Calculated properties

Calculations on Au8BaBi3 in P3m1, #156 with r²SCAN yield a mean Bader basin volume (Ba) of 23.5 Å³, a mean Bader basin volume (Au) of 21.4 Å³ and a mean Bader basin volume (Bi) of 25.7 Å³.